First-principles data

RPBE gives Sb at the Σ13 (320) symmetric tilt grain boundary about [001] in fcc Cu (area per solute atom of 0.69 nm²) (remark: the same calculation in r2SCAN missed its lab check) a segregation energy from a substitutional site in bulk Cu (negative if bound) (most stable site) of -0.81 eV.